ordered Cs₀.₅Na₀.₅SnI₃ in R3, rhombohedral was studied in r²SCAN+rVV10, where its V/N equals 43.9 Å³ per atom. Within r²SCAN+U, Fe₉Al₁₅O₃₂ in C2, monoclinic is found to have a V/N of 9.8 Å³ per atom. Within r²SCAN, Mn₃N₂ (manganese(II) nitride) in R-3c, rhombohedral is found to have a V/N of 10.7 Å³ per atom. Within r²SCAN, YCu₈In₃ in R3m, rhombohedral is found to have a V/N of 15.1 Å³ per atom.